Calculated properties

Task: estimate the DFT-PBEsol result for Ta₅VN₆ (tantalum vanadium nitride) (P-6) (remark: doubtful).
Answer: resistivity from phonons at 300 K (in the basal plane) 38.36 μΩ cm, resistivity from phonons at 300 K (along c) 32.42 μΩ cm, electron-phonon coupling constant λ 0.111 and electrons' mean free path at 300 K 18.43 nm

Q: What does LAK give for ZrRuPdSi₂ (zirconium ruthenium palladium silicide) (I-4m2)?
A: The formation energy is -0.73 eV per atom.

Task: estimate the AM05 result for Y₂Mn₃FeAl₄C₂ (Fmmm) (remark: doubtful: it includes the strain energy of another functional's geometry).
Answer: energy of mixing from YMn2Al2C and YFe2Al2C in the P4/mmm structure 2.506 meV/atom

Q: What does DFT-r2SCAN give for Ta3Cr (P4/mmm) (+2% biaxial strain in the (100) plane) (remark: without LO-TO splitting)?
A: The highest zone-center phonon is 252 cm⁻¹.

Q: What does DFT-PBEsol give for Ba₂TiPdO₆ (barium titanium palladium oxide) (Fm-3m) (remark: doubtful)?
A: The hole mass (harmonic mean over directions) is 2.707 m_e.

Q: What does DFT-PBEsol give for Sb3AlN3As (Pm) (remark: without LO-TO splitting)?
A: The highest zone-center phonon is 727 cm⁻¹.

Task: estimate the vdW-DF3-opt1 result for full-Heusler Ba₂AuSb.
Answer: formation energy -1.01 eV per atom

Task: estimate the DFT-r2SCAN result for Mg₃Mn₃Se₄Te₂ (P3m1) (+3% (0001) biaxial strain) (remark: not the ground state; without LO-TO splitting).
Answer: highest zone-center phonon 299 cm⁻¹

Task: estimate the SevenNet-0 (machine-learned potential) result for TiNi₂Si₂ (titanium nickel silicide) (I4/mmm) (P = 10 GPa).
Answer: lowest optical phonon at the zone centre (negative if imaginary) 124.8 cm⁻¹

Task: estimate the PBE0-1/3 result for VIrGe (F-43m) (on the lattice of VCoGe).
Answer: calculated band gap 2.32 eV

Q: What does AM05 give for ordered SnS₀.₂Te₀.₈ (C2/m) (lattice parameters set to Pb₅STe₄ values) (remark: doubtful: the gap is so narrow that the bands may be crossed or inverted)?
A: The calculated smallest direct gap is 0.053 eV.

Task: estimate the DFT-PBEsol result for cadmium metaniobate (C2/m).
Answer: volume 13.2 Å³ per atom